First-principles data

Task: estimate the r2SCAN result for Sr2NiPt4Sn3 (space group P-4m2).
Answer: number of electrons in occupied 3d states per Ni atom 8.8, band center ε_3d − E_F of occupied Ni states -1.62 eV, number of electrons in occupied 5d states per Pt atom 9.2, band center ε_5d − E_F of occupied Pt states -3.37 eV, number of electrons in occupied 5s states per Sn atom 1.5 and band center ε_5s − E_F of occupied Sn states -7.89 eV

Task: estimate the r2SCAN+rVV10 result for MgGe2Br6 (space group C2/m).
Answer: number of electrons in occupied 4s states per Ge atom 2.0, normalized first moment of the occupied Ge 4s projected density of states about the VBM -6.13 eV, number of electrons in occupied 4p states per Ge atom 1.6, number of electrons in occupied 4p states per Br atom 5.4 and normalized first moment of the occupied Br 4p projected density of states about the VBM -2.51 eV

Task: estimate the r2SCAN+rVV10 result for HBO2 (space group P21/c).
Answer: number of electrons in occupied 1s states per H atom 0.4, normalized first moment of the occupied H 1s projected density of states about the VBM -6.61 eV, number of electrons in occupied 2p states per B atom 1.1, normalized first moment of the occupied B 2p projected density of states about the VBM -4.64 eV, number of electrons in occupied 2p states per O atom 4.9 and normalized first moment of the occupied O 2p projected density of states about the VBM -2.99 eV

Q: What does r2SCAN+rVV10 give for trigonal KCdSbCl6 (space group P312, no. 149)?
A: The number of electrons in occupied 5p states per Sb atom is 1.9, the number of electrons in occupied 3p states per Cl atom is 5.6 and the normalized first moment of the occupied Cl 3p projected density of states about the VBM is -2.24 eV.